Calculated properties

Crystal & Symmetry & Theory & zz component of the K electric-field-gradient tensor in its principal axis system [×10²¹ V/m²] & η of the EFG at K & K quadrupolar coupling magnitude [MHz] & Maximum potassium nuclear quadrupole resonance (NQR) frequency [MHz] & zz component of the Na electric-field-gradient tensor in its principal axis system [×10²¹ V/m²] & η of the EFG at Na \\
\hline
KNa4CuO2S & P4/mmm & r²SCAN & -2.60 & 0.00 & 3.80 & 1.90 & -2.91 & 0.11 \\